We ran rev-vdW-DF2 on the elementary reaction *Al(acac)Cl₂ → *Al(acac)Cl + *Cl over Al/Sc-terminated Al₃Sc(111) (acac: acetylacetonate) (remark: this method puts whole depositions too far uphill) and found that its ΔE of reaction with adsorbates at infinite separation is 0.20 eV.